formula	case	functional	remark	result
Ge	point defect $\mathrm{Cu_{Ge}}$, at the measured lattice, charge -1, spin 1, about C3v symmetry, nucleus: Cu with 4 Ge at 2.31 to 2.35 Å, part of the defect and with the most spin	r2SCAN on HSE06 geometries	the ground state is unsure; probably depends on the cell's size; sensitive to the k-mesh	∫(ρ↑ − ρ↓) dV over the atom's Voronoi cell 0.281 electrons
a single Si adatom on bare RuO2(110)	-	transition-state theory on rev-vdW-DF2	the same calculation in r2SCAN+rVV10 missed its lab check on barriers	Γ$_{hop}$ per path in the easiest direction at 25 °C 8500 s⁻¹; Γ$_{hop}$ per path in the easiest direction at 100 °C 450000 s⁻¹; Γ$_{hop}$ per path in the easiest direction at 250 °C 4.1e+07 s⁻¹; Γ$_{hop}$ per path in the easiest direction at 400 °C 5.1e+08 s⁻¹